First-principles data

compound	symmetry	case	functional	remark	result
(11$\bar{2}$0)-oriented CdTiTeO$_{6}$ surface	P312, No. 149	7.7 Å thick film	HSE06	-	electron affinity 4.83 eV
Hf$_{2}$AlGe$_{4}$	P$\bar{4}$m2, No. 115	-	r2SCAN+SOC	-	mean density of states in a window of roughly ±0.4 eV centred on E$_{F}$ 0.258 states/eV per atom
Mg2Zn3SSe4	R3m	-	PBEsol	without LO-TO splitting	maximum zone-center phonon frequency (no LO-TO splitting) 333 1/cm
TiPdSi$_{2}$	P4/mmm, No. 123	Ga-for-Pd substitution, 25% Ga-doped	r²SCAN	doubtful: this method may have relaxed the cell to another structure than the given one	mean density of states in a window of roughly ±0.4 eV centred on E$_{F}$ 0.441 states/eV per atom
GaSe	P$\bar{6}$m2, No. 187	Ir-for-Ga substitution (site 1 of 2), sublattice concentration 1/16	rVV10	doubtful	net spin magnetic moment per cell 0.222 μ_B; maximum site-projected spin moment 0.122 μ_B
(100)-oriented In$_{4}$GaN$_{5}$ surface	Imm2, No. 44	5.2 Å thick film	HSEsol	-	ionization potential 5.71 eV
(101)-oriented Ta$_{4}$Ir surface	I4/m, No. 87	9.0 Å thick film	vdW-DF2	doubtful: it includes the strain energy of another functional's geometry	surface energy σ 2.61 J/m²
LiCuAl$_{2}$Se$_{4}$	I$\bar{4}$2m, No. 121	neutral Cu-site vacancy, supercell of 32 atoms	r²SCAN	-	calculated maximum gap around the Fermi energy 2.113 eV; calculated HOMO-LUMO gap 0.000 eV
Ba6Ni5O15	R32	Pd substituting for Ni (site 2 of 3), 1 in 5	B3LYP	-	calculated maximum gap around the Fermi energy 2.631 eV; calculated HOMO-LUMO gap 2.631 eV; net spin magnetic moment per cell 2 μ_B; maximum site-projected spin moment 1.652 μ_B
(110)-oriented NbRhAu surface	I4mm, No. 107	4.7 Å thick film	r2SCAN+SOC	-	mean density of states in a window of roughly ±0.2 eV centred on E$_{F}$ 0.768 states/eV per atom
(100)-oriented SrCo$_{2}$PAs surface	I4mm, No. 107	5.7 Å thick film	r²SCAN	doubtful	workfunction 3.69 eV
Re2SeTe3	P-1	sheet, 1 layer	rev-vdW-DF2	doubtful: it includes the strain energy of another functional's geometry	formation energy from the elements 0.02 eV/atom